Calculated properties

amorphous HfO₂ with 6.7 OH/nm², methoxo(methyl)bis(methylcyclopentadienyl)hafnium adsorbed on a full inhibitor layer of ethanol (bound by EtOH + OH* → C2H5O* + H2O; 5.9 per nm²), less one molecule per cell,, 1.19 nm² cell
functional: optB88-vdW//r²SCAN+rVV10
remark: not checked against measurements; one patch of a glass that a learned potential made
energy change on adsorption of the intact molecule (negative if bound): -1.23 eV

TiN(100) (clean surface), reaction [C2H5O]* + Ru(chd)(CO)3 → [C2H5O]Ru(chd)(CO)2* + CO (Ru(chd)(CO)3 = tricarbonyl(1,3-cyclohexadiene)ruthenium) at a full inhibitor layer of ethanol (bound by EtOH → C2H5O* + ½ H2; 6.7 per nm²), 1.78 nm² cell
functional: r²SCAN+rVV10
remark: not checked against measurements; from a constrained structure, not a true saddle; its electronic state is in doubt
barrier height measured from the adsorbed state: 5.63 eV